{"compound": "SmNiAs", "space_group": "P-6m2", "method": "r2SCAN", "average Bader volume per Sm atom [Å^3]": 18.1, "average Bader volume per Ni atom [Å^3]": 16.3, "average Bader volume per As atom [Å^3]": 22.6}
{"compound": "C4H2KN3O", "space_group": "P21/c", "method": "r²SCAN+rVV10", "average Bader volume per K atom [Å^3]": 19.7, "average Bader volume per C atom [Å^3]": 8.8, "average Bader volume per O atom [Å^3]": 16.6, "average Bader volume per N atom [Å^3]": 20.5, "average Bader volume per H atom [Å^3]": 3.3}